anatase TiO2 (I41/amd) with F on 1.56% of the O sites (9.1×10²⁰ cm⁻³), periodic array of neutral dopants, at the undoped r2SCAN lattice, no spin-orbit coupling
functional: TASK on r2SCAN geometries
remark: not checked against measurements
penetration of the Fermi level into the conduction band: 0.296 eV

the reaction Zr(CH3CH(CH2)CH3)CpCl2* → Zr(CH3C(CH2)CH3)CpCl2* + H* on Al-terminated D023-ZrAl3(110)
functional: optB88-vdW//rev-vdW-DF2
remark: the same calculation in rev-vdW-DF2 missed its lab check; the barrier may be too low, as DFT didn't follow the whole path
reaction barrier measured from the adsorbed reactant: 0.44 eV

stibnite (Sb2S3), Co replacing Sb, at the 4c position, 5 × S at ⟨d⟩ = 2.70 Å
functional: r2SCAN+rVV10
remark: this charge state isn't settled
nearest-neighbor Co-S distance (charge state -4): 2.37 Å
displacement of Co from the lattice site in charge state -4: 0.39 Å

clean W(110), ordered monolayer of the phosphonic acid C11H23O3P (R-PO(OH)2 → RPO3H* + ½ H2, R = undec-10-enyl), coverage 4.04 molecules nm⁻², 2 per surface cell
functional: rev-vdW-DF2
remark: not checked against measurements
average reaction energy per adsorbate (uncoated surface and gas as reference, negative = favourable): -3.54 eV
monolayer formation energy per unit area from the uncoated surface and the gas (negative if favourable): -14.3 eV/nm²
work function of the bare surface: 5.12 eV

hydrogen interstitial (H_i) in a-In-Ga-Zn-O with In:Ga:Zn = 3:1:2, model 2 (168 atoms/cell), Fermi level at EC, reservoir ½H2
functional: HSE06 (relaxed in HSE06)
remark: a learned potential made the glass; the activation energy is too high, to judge by measurements
E_form,min + E_mig (long-range), charge +1: 0.10 eV

gaseous WHCl5, name: pentachlorohydridotungsten
functional: binary-encounter-Bethe (BEB) theory on G0W0 levels//ωB97X-D3(BJ)
remark: not checked against measurements
⟨σ_ion v⟩ for Maxwellian electrons at kT_e = 2 eV: 4.3e-16 m³/s
⟨σ_ion v⟩ for Maxwellian electrons at kT_e = 3 eV: 4.2e-15 m³/s
⟨σ_ion v⟩ for Maxwellian electrons at kT_e = 5 eV: 3e-14 m³/s
⟨σ_ion v⟩ for Maxwellian electrons at kT_e = 10 eV: 1.6e-13 m³/s

rutile GeO2 [#136], C replacing O, q = -1, S = 1/2, no electron-phonon scattering, defect density 1e20 cm⁻³, orientational average
functional: HSE06 (partly with r2SCAN force constants) + T-matrix and Boltzmann transport
remark: the same calculation in r2SCAN missed its lab check on dopants that give free carriers; the defect's scattering is probably a little low; leaves out scattering by the defect's spin or reorientation
lattice thermal conductivity κL at 300 K for a boundary mean free path of 20 nm: 14.2 W/(m K)
lattice thermal conductivity κL at 300 K for a boundary mean free path of 100 nm: 25.3 W/(m K)
lattice thermal conductivity κL at 300 K for a boundary mean free path of 1000 nm: 38.8 W/(m K)

HfSiO4 [#141], Bi replacing Si
functional: HSE06
nearest-neighbor Bi-O distance (charge state -3): 2.16 Å
displacement of Bi from the lattice site in charge state -3: 0.79 Å
nearest-neighbor Bi-O distance (charge state -4): 2.26 Å
displacement of Bi from the lattice site in charge state -4: 0.85 Å
nearest-neighbor Bi-O distance (charge state -5): 2.37 Å
displacement of Bi from the lattice site in charge state -5: 1.03 Å